{"formula": "Mn1 Ni2 Pd1", "sg": "P4/mmm", "xc": "WC", "density of states within about 0.2 eV of the Fermi level [states/eV per atom]": 0.986, "mean Fermi velocity [10⁵ m/s]": 2.816, "spin polarisation near the Fermi level [%]": -3.88, "largest spin moment on one atom [μB]": 3.440}
{"formula": "La1 N1 P1 Zn1", "sg": "R3m", "xc": "PBEsol", "density of states within about 0.2 eV of the Fermi level [states/eV per atom]": 0.941, "mean Fermi velocity [10⁵ m/s]": 2.429, "shear modulus (Hill average) [GPa]": 27.13, "Young's modulus (Hill average) [GPa]": 73.57, "elastic constant C11 [GPa]": 131.5, "elastic constant C12 [GPa]": 92.83}
{"formula": "Ag1 Cd2 Pt1", "sg": "P4/mmm", "xc": "r2SCAN-L", "density of states within about 0.2 eV of the Fermi level [states/eV per atom]": 0.306}
{"formula": "vanadium disulfide", "sg": "R-3m", "case": "(0001)-plane biaxial strain: +1.6%", "xc": "rVV10", "density of states within about 0.2 eV of the Fermi level [states/eV per atom]": 0.533, "mean Fermi velocity [10⁵ m/s]": 2.995, "spin polarisation near the Fermi level [%]": 2.59, "largest spin moment on one atom [μB]": 0.621, "energy relative to the unstrained cell [meV/atom]": 2.016, "mean in-plane stress, positive in tension [GPa]": 1.607}
{"formula": "anti-NiAs-type niobium mononitride", "xc": "HISS", "density of states within about 0.2 eV of the Fermi level [states/eV per atom]": 0.113}
{"formula": "antiperovskite Sc3SnC", "xc": "r²SCAN", "density of states within about 0.2 eV of the Fermi level [states/eV per atom]": 0.482, "Drude plasma energy (mean over directions) [eV]": 3.016, "resistivity times mean free path, ρλ (mean over directions) [10⁻¹⁶ Ω m²]": 19.50}
{"formula": "ordered Hf2In0.5Ga0.5N", "sg": "P-6m2", "xc": "r2SCAN-L", "density of states within about 0.2 eV of the Fermi level [states/eV per atom]": 0.300}
{"formula": "Bi2 O1 Pb4", "sg": "I4/mmm", "case": "at the lattice parameters of Ca4Bi2O", "xc": "r²SCAN", "density of states within about 0.2 eV of the Fermi level [states/eV per atom]": 0.197}
{"formula": "Ta2MnVPt4", "sg": "Cmmm", "xc": "HSE06", "density of states within about 0.2 eV of the Fermi level [states/eV per atom]": 0.446, "spin polarisation near the Fermi level [%]": -41.63, "largest spin moment on one atom [μB]": 4.011}
{"formula": "In1 Pd1 Pt1", "sg": "C2/m", "xc": "SG4", "density of states within about 0.2 eV of the Fermi level [states/eV per atom]": 0.337}
{"formula": "Nb1 Ru1", "sg": "P4/nmm", "xc": "SOGGA11", "density of states within about 0.2 eV of the Fermi level [states/eV per atom]": 0.993, "mean Fermi velocity [10⁵ m/s]": 3.111}
{"formula": "ordered Zr0.5Ti0.5B2", "sg": "Immm", "xc": "LDA (VWN)", "density of states within about 0.2 eV of the Fermi level [states/eV per atom]": 0.119}